Simulation summary

r2SCAN run on η-Ti3Zn3O, (331) surface finished: surface energy = 1.96 J/m2
r2SCAN run on Ti6MoRh5 [Cmmm], (100) surface finished: surface energy = 2.09 J/m2
r2SCAN+rVV10 run on KTaO3 [Pm-3m], (100) surface (remark: may be polar) finished: surface energy = 1.76 J/m2
r2SCAN run on Mg3Rh2Cd3 [P-62m], (10-10) surface finished: surface energy = 0.93 J/m2
r2SCAN+rVV10 run on B6P [R-3m], (10-11) surface finished: surface energy = 2.86 J/m2
r2SCAN run on Sc3TiN4 [Cmmm], (201) surface finished: surface energy = 1.35 J/m2
r2SCAN+rVV10 run on La2TeI2 [P-3m1], (0001) surface finished: surface energy = 0.10 J/m2
r2SCAN run on Nb5GaSn2 [I4/mcm], (110) surface finished: surface energy = 1.90 J/m2
r2SCAN+rVV10 run on AgGaTe2 [P-4m2], (112) surface finished: surface energy = 0.36 J/m2
r2SCAN+rVV10 run on Ag8Cd3AuGe4Te12Se4 [Cm], (11-2) surface (remark: perhaps lowered by a distortion) finished: surface energy = 0.44 J/m2
r2SCAN+rVV10 run on Li3CuO3 [P4_2/mnm], (001) surface finished: surface energy = 0.87 J/m2
r2SCAN run on Sc2GeN [P6_3/mmc], (10-10) surface finished: surface energy = 1.26 J/m2
r2SCAN run on Ba3Ag3Cd2 [Cmcm], (041) surface finished: surface energy = 0.46 J/m2
r2SCAN+rVV10 run on RaTaO2N [P4/mmm], (201) surface finished: surface energy = 1.12 J/m2
PBEsol run on Nb5V2 [I4/mmm], (107) surface finished: surface energy = 2.32 J/m2
r2SCAN run on Mg2BN2Cl [C2/c], (001) surface finished: surface energy = 0.63 J/m2